| crystal | system | method | remark | ¹⁷O QCC (C_Q) [MHz] |
|---|---|---|---|---|
| InGaZnO4 in the amorphous state | O atom (bonded to 2 In and 2 Zn; 2.75 Å from the defect) at interstitial H (charge +1; as a hydroxyl; nearest metals Zn at 2.5 Å, Zn at 2.5 Å, In at 2.6 Å, In at 2.8 Å and In at 3.1 Å) | LAK on r2SCAN geometries | such values missed their lab check; a learned potential made the glass; includes a lasting rearrangement of the glass | -2.25 |